Computed values

formula  system  method  remark  thermodynamic transition level ε(+1/0) relative to the valence band maximum of amorphous InGaZn4O7 [eV]  energy from the +1/0 transition level up to the amorphous InGaZn4O7 CBM [eV]  thermodynamic transition level ε(+1/0) relative to the valence band maximum of amorphous Al2O3 [eV]  energy from the +1/0 transition level up to the amorphous Al2O3 CBM [eV]
N on O's site near the interface of amorphous Al2O3 on amorphous InGaZn4O7  0.0 Å into the amorphous Al2O3 from interface 1, at a site bonded to 2 Al + 2 Zn  HSE  one site in one model; a metastable level; not converged with the cell's size; this method missed its lab check  1.82  0.65  1.68  3.76